When substitutional Al on the Mn site (site 2 of 2) in Rb$_2$Mn$_3$O$_4$ (space group P-1) (substitution level 1/12) is calculated with HSE (remark: not the ground state), the lattice constant a is 5.980 Å, the b-axis lattice constant is 6.606 Å, the c-axis length is 8.393 Å, the mean distance between the dopant and its 4 nearest neighbours is 1.788 Å and the change in average atomic volume is -2.359 %.
We ran r²SCAN on substitutional Mn on the Nb site in NbW$_3$ (space group P4$_2$/mmc) (substitution level 1/8) and found that its lattice constant a is 5.100 Å, its c-axis length is 5.040 Å, its mean distance between the dopant and its 14 nearest neighbours is 2.924 Å and its change in average atomic volume is -1.173 %.
When Bi5Sb7 (space group Cm) is calculated with GGA-PBEsol, the lattice constant a is 7.617 Å, the b-axis lattice constant is 13.24 Å and the c-axis length is 8.019 Å.
We ran GGA-PBEsol on substitutional In on the Mn site (site 2 of 2) in manganese antimony telluride (space group P-1) (substitution level 1/4) (remark: not the ground state) and found that its lattice constant a is 4.240 Å, its b-axis lattice constant is 7.251 Å, its c-axis length is 14.40 Å, its mean distance between the dopant and its 6 nearest neighbours is 3.019 Å and its change in average atomic volume is 1.309 %.
When IrCu$_2$ (space group P-3m1) is calculated with r²SCAN, the lattice constant a is 2.643 Å and the c-axis length is 6.299 Å.
When substitutional Zn on the Ga site in BiGaO$_3$ (space group P2$_1$/c) (substitution level 1/8) is calculated with HSE, the lattice constant a is 7.413 Å, the b-axis lattice constant is 5.231 Å, the c-axis length is 8.037 Å, the mean distance between the dopant and its 5 nearest neighbours is 2.137 Å and the change in average atomic volume is -4.742 %.
We ran r²SCAN on substitutional Hg on the Ga site (site 4 of 5) in InGa$_5$As$_3$Sb$_3$ (space group Cm) (with 5% mercury) and found that its lattice constant a is 21.91 Å, its b-axis lattice constant is 4.221 Å, its c-axis length is 7.361 Å, its mean distance between the dopant and its 4 nearest neighbours is 2.711 Å and its change in average atomic volume is 0.545 %.
We ran r²SCAN on Al$_4$NP$_2$As (space group Pmm2) and found that its lattice constant a is 3.726 Å, its b-axis lattice constant is 3.729 Å and its c-axis length is 10.28 Å.